wakefieldite (VYO4), +3% shear, axes [001] and [100] by r2SCAN+D3(BJ) -> strain energy 1.840 meV per atom, τ 1.488 GPa
hexagonal NbZrAs2 in P-6m2 by PET-OMat-S (machine-learned potential) -> cell volume per atom 19.5 Å³ per atom
IrRh2Pt in I-4m2 by HSEsol -> cell volume per atom 13.7 Å³ per atom
monoclinic Zn2MgPBr3 in Pm, lattice parameters set to CdZn2PBr3 values by DFT (PBEsol) -> calculated smallest direct gap 1.786 eV